- wurtzite LiBr in P63mc: HSE06 theoretical band-gap energy 6.21 eV [expt.: LiBr (NaCl structure, Fm-3m): band gap = 7.95 eV]
- monoclinic GeSi2S6 in C2/c: G0W0 with spin-orbit coupling theoretical band-gap energy 3.34 eV